Computed values

r²SCAN gives Ba2FeRhO6 (#225) a Weiss temperature θW of 50 K.
r²SCAN predicts that MnSbS2Cl (#62) has a Weiss temperature θW of -131 K.
r²SCAN gives Ti2V2Ru (#139) (remark: The state that began with all its spins parallel has lost its moments, and lies 59 meV per spin above this order in r2SCAN, which is far less than parallel spins do in the model. So its spins don't follow the model, and none of these values can be relied on) a Weiss temperature θW of -782 K.
r²SCAN predicts that Ti3Ta3Sn2 (R32) has a Weiss temperature θW of 84 K.
r2SCAN+U predicts that EuCoGe3 (I4mm) has a Weiss temperature θW of -30 K.
r²SCAN gives Sc4FeIn (#15) a Weiss temperature θW of 484 K.
r²SCAN predicts that MgNbMn4 (F-43m) has a Weiss temperature θW of -1420 K.
r²SCAN predicts that Li3Cr3GeO8 (#166) has a Weiss temperature θW of -256 K.
r²SCAN gives PdVS2 (#166) (remark: The state that began with all its spins parallel has lost its moments, and lies 14 meV per spin above this order in r2SCAN, which is far less than parallel spins do in the model. So its spins don't follow the model, and none of these values can be relied on) a Weiss temperature θW of -433 K.
r²SCAN gives CaMn2HfO6 (R3) a Weiss temperature θW of 141 K.
r²SCAN predicts that Y3Al (Pm-3m) has a Weiss temperature θW of 232 K.
r2SCAN+U predicts that EuMgPb (#62) has a Weiss temperature θW of -29 K.